DFT results

Cr3MoRu2 [R-3m, no. 166]
functional: MACE-MPA-0 (machine-learned potential)
shear modulus (VRH average): 106.5 GPa
Young's modulus (Voigt–Reuss–Hill average): 287.5 GPa
maximum zone-centre phonon frequency ω_max of the modelled cell: 238.6 cm^-1
energy of mixing ΔE_mix (reference states: Cr2Ru and Mo2Ru, both in space group Fd-3m): 27.06 meV atom⁻¹
ν_VRH: 0.350
longitudinal sound velocity v_l (polycrystalline): 6.959 km/s

PdRuZn2 [P4/mmm, no. 123]
functional: PET-OMAD-S (machine-learned potential)
shear modulus (VRH average): 62.83 GPa
Young's modulus (Voigt–Reuss–Hill average): 168.6 GPa
C11: 295.0 GPa
C12: 73.26 GPa
C13: 162.6 GPa
C33: 208.5 GPa

InNiPdSc [F-43m, no. 216]
functional: MACE-MPA-0 (machine-learned potential)
shear modulus (VRH average): 36.11 GPa
Young's modulus (Voigt–Reuss–Hill average): 97.39 GPa
C11: 173.1 GPa
C12: 51.77 GPa
C13: 96.04 GPa
C33: 129.1 GPa

F6OsRb [R-3, no. 148]
functional: DFT-PBEsol
shear modulus (VRH average): 6.94 GPa
Young's modulus (Voigt–Reuss–Hill average): 17.34 GPa
C11: 22.63 GPa
C12: 6.43 GPa
C13: 4.93 GPa
C33: 25.84 GPa

CdMg4O5 [I-4m2, no. 119]
functional: DFT-r2SCAN
shear modulus (VRH average): 39.57 GPa
Young's modulus (Voigt–Reuss–Hill average): 107.1 GPa
C11: 197.9 GPa
C12: 55.29 GPa
C13: 110.2 GPa

Al3AuCuNiY3 [P-6, no. 174]
functional: PET-OMat-S (machine-learned potential)
shear modulus (VRH average): 27.92 GPa
Young's modulus (Voigt–Reuss–Hill average): 75.54 GPa
C11: 126.9 GPa
C12: 49.76 GPa
C13: 81.74 GPa
C33: 89.93 GPa

Br2Cl2I4K3Rb [P1, no. 1]
functional: PET-MAD-S 1.6 (machine-learned potential)
shear modulus (VRH average): 5.21 GPa
Young's modulus (Voigt–Reuss–Hill average): 13.66 GPa
maximum zone-centre phonon frequency ω_max of the modelled cell: 183.4 cm^-1
ν_VRH: 0.310
longitudinal sound velocity v_l (polycrystalline): 2.423 km/s
shear sound speed (polycrystalline): 1.272 km/s

Ga4P3N [Cm]
functional: DFT-r2SCAN
shear modulus (VRH average): 60.69 GPa
Young's modulus (Voigt–Reuss–Hill average): 151.1 GPa
maximum zone-centre phonon frequency ω_max of the modelled cell: 520.7 cm^-1
energy of mixing ΔE_mix (reference states: GaN and GaP, both in space group P63mc): 178.8 meV atom⁻¹
ν_VRH: 0.245
theoretical Vickers hardness (H_v, empirical model): 9.165 GPa

As2BaZr [P63/mmc, no. 194]
functional: PET-OMat-S (machine-learned potential)
shear modulus (VRH average): 34.49 GPa
Young's modulus (Voigt–Reuss–Hill average): 87.36 GPa
C11: 93.12 GPa
C12: 39.09 GPa
C13: 47.27 GPa
C33: 111.9 GPa

Co9CuPd2 [Immm, no. 71]
functional: EAM (force field)
shear modulus (VRH average): 53.54 GPa
Young's modulus (Voigt–Reuss–Hill average): 145.1 GPa
maximum zone-centre phonon frequency ω_max of the modelled cell: 286.6 cm^-1
energy of mixing ΔE_mix (reference states: Co3Pd and Co3Cu, both in space group I4/mmm): 3.013 meV atom⁻¹
ν_VRH: 0.356
longitudinal sound velocity v_l (polycrystalline): 5.057 km/s

Au5Pd3Pt4 [Cm, no. 8]
functional: EAM (force field)
shear modulus (VRH average): 39.46 GPa
Young's modulus (Voigt–Reuss–Hill average): 110.9 GPa
maximum zone-centre phonon frequency ω_max of the modelled cell: 180.6 cm^-1
energy of mixing ΔE_mix (reference states: PtPd2 and PtAu2, both in space group P-3m1): -10.19 meV atom⁻¹
ν_VRH: 0.406
longitudinal sound velocity v_l (polycrystalline): 3.676 km/s

Ta4GaZnC2 [P-6m2]
functional: PET-OMat-S (machine-learned potential)
shear modulus (VRH average): 96.22 GPa
Young's modulus (Voigt–Reuss–Hill average): 243.1 GPa
C11: 306.9 GPa
C12: 110.7 GPa
C13: 116.5 GPa
C33: 246.8 GPa

As4In5Sb [I-4m2, no. 119]
functional: DFT-PBEsol
shear modulus (VRH average): 24.57 GPa
Young's modulus (Voigt–Reuss–Hill average): 63.76 GPa
C11: 90.70 GPa
C12: 25.77 GPa
C13: 41.69 GPa
C33: 73.15 GPa

Au5Ni [Cmmm, no. 65]
functional: SevenNet-l3i5 (machine-learned potential)
shear modulus (VRH average): 6.94 GPa
Young's modulus (Voigt–Reuss–Hill average): 20.39 GPa
ν_VRH: 0.470
longitudinal sound velocity v_l (polycrystalline): 2.676 km/s
shear sound speed (polycrystalline): 0.641 km/s
Debye temperature from elastic wave velocities: 84.59 K

CGd3Sc [Pm-3m, no. 221]
functional: MACE-MPA-0 (machine-learned potential)
shear modulus (VRH average): 33.79 GPa
Young's modulus (Voigt–Reuss–Hill average): 84.50 GPa
C11: 97.34 GPa
C12: 36.00 GPa
C44: 36.04 GPa
ν_VRH: 0.251

Cl6INa [R-3, no. 148]
functional: DFT-PBEsol
shear modulus (VRH average): 5.51 GPa
Young's modulus (Voigt–Reuss–Hill average): 14.30 GPa
C11: 19.02 GPa
C12: 6.70 GPa
C13: 8.17 GPa

Cu5S4Te [R3m, no. 160]
functional: MACE-MPA-0 (machine-learned potential)
shear modulus (VRH average): 17.61 GPa
Young's modulus (Voigt–Reuss–Hill average): 48.62 GPa
C11: 91.09 GPa
C12: 59.47 GPa
C13: 49.96 GPa
C33: 108.5 GPa

Al6As3P2Sb [P-4m2, no. 115]
functional: DFT-PBEsol
shear modulus (VRH average): 38.82 GPa
Young's modulus (Voigt–Reuss–Hill average): 98.91 GPa
C11: 133.4 GPa
C12: 31.17 GPa
C13: 55.27 GPa

zinc-blende copper(I) iodide, at 2 GPa
functional: DFT-PBEsol
shear modulus (VRH average): 16.04 GPa
Young's modulus (Voigt–Reuss–Hill average): 44.24 GPa
C11: 73.26 GPa
C12: 55.15 GPa
C44: 23.51 GPa
lab value: CuI (sphalerite, F-43m) at ambient pressure: C11 45.1 GPa, C12 30.7 GPa, C44 18.2 GPa

B2Rh2Zn [I4/mmm, no. 139]
functional: MACE-MPA-0 (machine-learned potential)
remark: doubtful: it relaxed to a cell whose proportions differ from the given one's by over 8%
shear modulus (VRH average): 61.60 GPa
Young's modulus (Voigt–Reuss–Hill average): 162.6 GPa
C11: 265.9 GPa
C12: 54.97 GPa
C13: 130.6 GPa
C33: 188.6 GPa

MgS2SeZn2 [P3m1, no. 156]
functional: PET-MAD-S 1.6 (machine-learned potential)
shear modulus (VRH average): 27.64 GPa
Young's modulus (Voigt–Reuss–Hill average): 72.46 GPa
C11: 108.7 GPa
C12: 44.95 GPa
C13: 37.59 GPa
C33: 117.0 GPa

Al4Pt4Ta3V [P-43m, no. 215]
functional: PET-OMat-S (machine-learned potential)
shear modulus (VRH average): 69.68 GPa
Young's modulus (Voigt–Reuss–Hill average): 184.2 GPa
maximum zone-centre phonon frequency ω_max of the modelled cell: 328.7 cm^-1
energy of mixing ΔE_mix (reference states: TaPtAl and VPtAl, both in space group F-43m): 4.379 meV atom⁻¹
ν_VRH: 0.322
longitudinal sound velocity v_l (polycrystalline): 4.852 km/s

ScMo2Al4 [I4/mmm]
functional: SevenNet-0 (machine-learned potential)
shear modulus (VRH average): 32.73 GPa
Young's modulus (Voigt–Reuss–Hill average): 90.61 GPa
C11: 174.8 GPa
C12: 122.0 GPa
C13: 96.98 GPa
C33: 193.1 GPa

MgS3Sn2 [P-3m1, no. 164]
functional: PET-MAD-S 1.6 (machine-learned potential)
shear modulus (VRH average): 33.12 GPa
Young's modulus (Voigt–Reuss–Hill average): 84.28 GPa
C11: 96.02 GPa
C12: 36.47 GPa
C13: 47.19 GPa
C33: 103.8 GPa